{"compound": "Co3Ag2Cu3", "space_group": "P3m1", "method": "r²SCAN", "N(E) within ~0.2 eV of E_F [states/eV per atom]": 0.485, "DOS spin polarization near E_F [%]": -42.17, "largest atomic spin magnetic moment [μ_B]": 2.009}
{"compound": "Ga4AlP5", "space_group": "R3m", "method": "DD-r2SCANH", "calculated band gap [eV]": 2.4}